Compound & Case & Functional & Remark & Result \\
\hline
m-hafnia & nearest-neighbor Va_O–Sr_Hf pair, 3-coordinate O site, mean O–Hf bond length 2.08 Å, spin-only moments 0 μB (charge +2) and 1 μB (charge +1), charge +1 in a higher-lying local minimum & DD-r2SCAN & one charge is never the lowest (negative U); the host also self-traps holes; such barriers missed their lab check, and real ones can be far lower & classical activation energy for hole capture at charge +1, from the CC diagram 2.12 eV; Marcus barrier for hole capture in charge state +1 1.57 eV \\
aqueous cleavage of the Si-O bond of Si(OH)3-OAl(OH)3⁻ (a cluster model of a silicate of Al) by HF with H3O⁺ & with 3 extra waters treated explicitly, 1 mol L⁻¹ preassembled etchant, via an associative path other than the lowest path identified & r2SCAN-D4/SMD//B3LYP-D4 & this method missed its lab check; the metal has fewer neighbors than in many solids, so may react far more easily than its film; the metal may hold too few waters; forms with a further bridge, which can be much lower, were left out & maximum Gibbs energy rise from the reactants or any minimum to a later transition state at 25 °C 46.5 kJ mol⁻¹ \\